DFT results

Compound & Symmetry & Case & experimental value & Method & Result \\
\hline
OsGe & P213 & - & - & HSE06 hybrid DFT & optical absorption threshold at 10 per micron 1.778 eV; reflectivity at 589 nm 44.09 %; refractive index at 589 nm 4.846; 589 nm extinction coefficient 0.704; refractive index at 193 nm 3.409; 193 nm extinction coefficient 2.037 \\
rhombohedral Rh3CoAs4S4 & R3 & - & - & r2SCAN meta-GGA & optical absorption threshold at 10 per micron 1.694 eV; reflectivity at 589 nm 51.28 %; refractive index at 589 nm 5.338; 589 nm extinction coefficient 1.913; refractive index at 193 nm 1.337; 193 nm extinction coefficient 2.235 \\
tetragonal BiLaO2Br2 & P4mm & - & - & rev-vdW-DF2 & optical absorption threshold at 10 per micron 3.473 eV; reflectivity at 589 nm 21.46 %; refractive index at 589 nm 2.726; 589 nm extinction coefficient 0.000; refractive index at 193 nm 1.748; 193 nm extinction coefficient 1.638 \\
monoclinic Bi3SbSeTe5 & Pm & - & - & rev-vdW-DF2 & optical absorption threshold at 10 per micron 0.965 eV; reflectivity at 589 nm 73.75 %; refractive index at 589 nm 4.527; 589 nm extinction coefficient 6.200; refractive index at 193 nm 1.689; 193 nm extinction coefficient 1.198 \\
orthorhombic Ba3SiS3O2 & Cmm2 & - & - & HSE06 hybrid DFT & optical absorption threshold at 10 per micron 4.418 eV; reflectivity at 589 nm 11.55 %; refractive index at 589 nm 2.029; 589 nm extinction coefficient 0.000; refractive index at 193 nm 2.308; 193 nm extinction coefficient 0.671 \\
monoclinic SnMg3STeSe2 & Cm & - & - & mBJ & optical absorption threshold at 10 per micron 2.259 eV; reflectivity at 589 nm 33.53 %; refractive index at 589 nm 3.748; 589 nm extinction coefficient 0.118; refractive index at 193 nm 1.920; 193 nm extinction coefficient 1.819 \\
cubic Sn4Ir4Ti4Li3Na & P-43m & - & - & r2SCAN meta-GGA & optical absorption threshold at 10 per micron 1.713 eV; reflectivity at 589 nm 56.41 %; refractive index at 589 nm 6.075; 589 nm extinction coefficient 2.385; refractive index at 193 nm 1.820; 193 nm extinction coefficient 2.121 \\
monoclinic Lu4Te3S3O & C2 & - & - & r2SCAN meta-GGA & optical absorption threshold at 10 per micron 1.877 eV; reflectivity at 589 nm 34.26 %; refractive index at 589 nm 3.452; 589 nm extinction coefficient 1.089; refractive index at 193 nm 2.083; 193 nm extinction coefficient 1.882 \\
cubic Ca4H3F5 & P-43m & - & - & DFT-LDA & optical absorption threshold at 10 per micron 4.913 eV; reflectivity at 589 nm 7.311 %; refractive index at 589 nm 1.741; 589 nm extinction coefficient 0.000; refractive index at 193 nm 1.883; 193 nm extinction coefficient 0.535 \\
orthorhombic ordered ZnSe0.125Te0.875 & Pmm2 & - & - & DFT (PBEsol) & optical absorption threshold at 10 per micron 2.379 eV; reflectivity at 589 nm 31.58 %; refractive index at 589 nm 3.546; refractive index at 193 nm 1.399 \\
rhombohedral TiZr3Lu4O14 & R-3m & - & - & DFT (PBEsol) & optical absorption threshold at 10 per micron 3.537 eV; reflectivity at 589 nm 16.57 %; refractive index at 589 nm 2.373; 589 nm extinction coefficient 0.000; refractive index at 193 nm 2.725; 193 nm extinction coefficient 1.025 \\
orthorhombic ordered Hf0.5Zr0.5O2 & Pmn2_1 & - & - & DFT (PBEsol) & optical absorption threshold at 10 per micron 4.809 eV; reflectivity at 589 nm 19.04 %; refractive index at 589 nm 2.548; 589 nm extinction coefficient 0.000; refractive index at 193 nm 3.325; 193 nm extinction coefficient 1.231 \\
monoclinic Ti3ZrCd8O16 & P2 & - & - & r2SCAN meta-GGA & optical absorption threshold at 10 per micron 3.308 eV; reflectivity at 589 nm 16.09 %; refractive index at 589 nm 2.340; 589 nm extinction coefficient 0.000; refractive index at 193 nm 1.986; 193 nm extinction coefficient 0.976 \\
monoclinic RhIrP4 & Pc & - & - & LC-ωPBE & optical absorption threshold at 10 per micron 6.301 eV; reflectivity at 589 nm 24.31 %; refractive index at 589 nm 2.945; 589 nm extinction coefficient 0.000; refractive index at 193 nm 4.515; 193 nm extinction coefficient 0.378 \\
rhombohedral ScY3O6 & R-3 & - & - & r2SCAN meta-GGA & optical absorption threshold at 10 per micron 5.591 eV; reflectivity at 589 nm 11.22 %; refractive index at 589 nm 2.007; 589 nm extinction coefficient 0.000; refractive index at 193 nm 2.708; 193 nm extinction coefficient 0.733 \\
orthorhombic VNbSc2O8 & Amm2 & - & - & HSE06 hybrid DFT & optical absorption threshold at 10 per micron 5.473 eV; reflectivity at 589 nm 10.66 %; refractive index at 589 nm 1.970; 589 nm extinction coefficient 0.000; refractive index at 193 nm 2.342; 193 nm extinction coefficient 0.647 \\
monoclinic Hf2TeS3Cl4 & Cm & - & - & r2SCAN+D3(BJ) & optical absorption threshold at 10 per micron 3.325 eV; reflectivity at 589 nm 20.87 %; refractive index at 589 nm 2.636; 589 nm extinction coefficient 0.324; refractive index at 193 nm 1.863; 193 nm extinction coefficient 1.099 \\
orthorhombic Sn2HfGeO8 & Immm & neutral Ge antisite on the Sn site, 24 atoms/cell & - & r2SCAN meta-GGA & optical absorption threshold at 10 per micron 4.357 eV; reflectivity at 589 nm 12.94 %; refractive index at 589 nm 2.124; 589 nm extinction coefficient 0.001; refractive index at 193 nm 2.434; 193 nm extinction coefficient 0.649 \\
rhombohedral PbZrO3 (lead(II) zirconate) & R-3c & - & PbZrO3 (Pbam): refractive index 2.2 (at 589 nm, greatest principal value) & DFT (PBEsol) & optical absorption threshold at 10 per micron 3.087 eV; reflectivity at 589 nm 22.50 %; refractive index at 589 nm 2.805; 589 nm extinction coefficient 0.000; refractive index at 193 nm 2.484; 193 nm extinction coefficient 2.267 \\
OII-hafnium(IV) oxide & - & - & HfO2 (phase not stated): refractive index 2.122 (at 589 nm) & DFT (PBEsol) & optical absorption threshold at 10 per micron 5.133 eV; reflectivity at 589 nm 18.03 %; refractive index at 589 nm 2.476; 589 nm extinction coefficient 0.000; refractive index at 193 nm 3.270; 193 nm extinction coefficient 1.025 \\
triclinic Na3KH4S4 & P1 & - & - & HSE06 hybrid DFT & optical absorption threshold at 10 per micron 5.497 eV; reflectivity at 589 nm 6.258 %; refractive index at 589 nm 1.667; 589 nm extinction coefficient 0.000; refractive index at 193 nm 2.245; 193 nm extinction coefficient 0.340 \\
monoclinic MoWS2Te2 & Pm & - & - & r2SCAN+D3(BJ) & optical absorption threshold at 10 per micron 1.592 eV; reflectivity at 589 nm 41.94 %; refractive index at 589 nm 4.351; 589 nm extinction coefficient 1.159; refractive index at 193 nm 1.613; 193 nm extinction coefficient 2.163 \\
H2NiSeO5 & C2/c & neutral O vacancy (next to 2 H), 36-atom cell & - & DFT (PBEsol) & optical absorption threshold at 10 per micron 3.017 eV; reflectivity at 589 nm 13.91 %; refractive index at 589 nm 2.146; 589 nm extinction coefficient 0.270; refractive index at 193 nm 1.790; 193 nm extinction coefficient 0.697 \\
monoclinic Sr2TeSeV4O16 & C2/m & - & - & DFT (PBEsol) & optical absorption threshold at 10 per micron 2.222 eV; reflectivity at 589 nm 24.34 %; refractive index at 589 nm 2.931; refractive index at 193 nm 2.096 \\